First-principles data

| compound | space group | theory | result |
|---|---|---|---|
| NiCdMg3Ca2S7 | No. 160 | r2SCAN | highest magnetic moment on any atom 1.47 μ_B; net magnetization 0.00 T; lowest energy among non-FM spin configurations, referenced to FM -14 meV per magnetic atom |
| WHfO5 | No. 14 | r²SCAN+rVV10 | cell volume per atom 12.1 Å3/atom |
| OsCsO4 | No. 88 | HSE06 | calculated minimum vertical gap between the valence and conduction bands 1.39 eV |
| ZnCuAgGeTe4 | No. 82 | r²SCAN+rVV10 | density 5.99 g/cm³; decomposition energy (negative if stable) 24 meV atom⁻¹; cohesive energy 3.04 eV per atom |